Computed values

Rb₂Pa₂O₅F₂ [No. 139]
functional: r²SCAN shifted to the HSE06 gap
refractive index in the long-wavelength limit: 1.75
high-frequency dielectric constant ε_∞: 3.06
index of refraction at 589 nm: 1.78
zero-frequency electronic birefringence Δn(0): 0.080
optical birefringence at 589 nm: 0.088
Abbe number: 37

FrTaF6 [R-3]
functional: r²SCAN shifted to the HSE06 gap
refractive index in the long-wavelength limit: 1.51
high-frequency dielectric constant ε_∞: 2.27
index of refraction at 589 nm: 1.52
zero-frequency electronic birefringence Δn(0): 0.012
optical birefringence at 589 nm: 0.012
Abbe number: 73

AgHf(BO3)2 [C2/c]
functional: r²SCAN shifted to the HSE06 gap
refractive index in the long-wavelength limit: 2.23
high-frequency dielectric constant ε_∞: 4.99
index of refraction at 589 nm: 2.09
zero-frequency electronic birefringence Δn(0): 0.564
optical birefringence at 589 nm: 1.301
direct absorption onset at α = 1 μm⁻¹: 1.89 eV

K₂SrBe₂Cl₈ [No. 166]
functional: r²SCAN shifted to the HSE06 gap
refractive index in the long-wavelength limit: 1.66
high-frequency dielectric constant ε_∞: 2.77
index of refraction at 589 nm: 1.68
zero-frequency electronic birefringence Δn(0): 0.013
optical birefringence at 589 nm: 0.013
Abbe number: 52

Cs₂KMoBr₆ [No. 225]
functional: r²SCAN+U+rVV10 shifted to the HSE06 gap
refractive index in the long-wavelength limit: 1.83
high-frequency dielectric constant ε_∞: 3.34
index of refraction at 589 nm: 1.88
Abbe number: 22
direct absorption onset at α = 1 μm⁻¹: 4.24 eV
calculated absorption onset relative to the band gap: 0.78 eV

Ba₄Au₂AsP [No. 10]
functional: r²SCAN+rVV10 shifted to the HSE06 gap
refractive index in the long-wavelength limit: 3.14
high-frequency dielectric constant ε_∞: 9.83
index of refraction at 589 nm: 4.21
zero-frequency electronic birefringence Δn(0): 0.187
optical birefringence at 589 nm: 0.046
direct absorption onset at α = 1 μm⁻¹: 1.13 eV

KNaZrCl₆ [No. 163]
functional: r²SCAN+rVV10 shifted to the HSE06 gap
refractive index in the long-wavelength limit: 1.70
high-frequency dielectric constant ε_∞: 2.91
index of refraction at 589 nm: 1.74
zero-frequency electronic birefringence Δn(0): 0.002
optical birefringence at 589 nm: 0.002
Abbe number: 28

K₆Si₂O₇ [No. 14]
functional: r²SCAN shifted to the HSE06 gap
refractive index in the long-wavelength limit: 1.56
high-frequency dielectric constant ε_∞: 2.45
index of refraction at 589 nm: 1.58
zero-frequency electronic birefringence Δn(0): 0.006
optical birefringence at 589 nm: 0.007
Abbe number: 58

Al(NO₃)₃·6H₂O [No. 15]
functional: r²SCAN+rVV10 shifted to the HSE06 gap
refractive index in the long-wavelength limit: 1.55
high-frequency dielectric constant ε_∞: 2.39
index of refraction at 589 nm: 1.56
zero-frequency electronic birefringence Δn(0): 0.092
optical birefringence at 589 nm: 0.098
Abbe number: 49

Na₆MgF₈ [No. 225]
functional: r²SCAN shifted to the HSE06 gap
refractive index in the long-wavelength limit: 1.31
high-frequency dielectric constant ε_∞: 1.73
index of refraction at 589 nm: 1.32
Abbe number: 110
direct absorption onset at α = 1 μm⁻¹: 8.74 eV
calculated absorption onset relative to the band gap: 0.00 eV

TlInF₂ [No. 99]
functional: r²SCAN shifted to the HSE06 gap + spin-orbit coupling
refractive index in the long-wavelength limit: 2.60
high-frequency dielectric constant ε_∞: 6.74
index of refraction at 589 nm: 2.98
zero-frequency electronic birefringence Δn(0): 0.458
optical birefringence at 589 nm: 0.678
direct absorption onset at α = 1 μm⁻¹: 1.27 eV

KCuTiSe₂S [No. 11]
functional: r²SCAN shifted to the HSE06 gap
refractive index in the long-wavelength limit: 3.08
high-frequency dielectric constant ε_∞: 9.48
index of refraction at 589 nm: 3.76
zero-frequency electronic birefringence Δn(0): 0.788
optical birefringence at 589 nm: 1.739
direct absorption onset at α = 1 μm⁻¹: 0.78 eV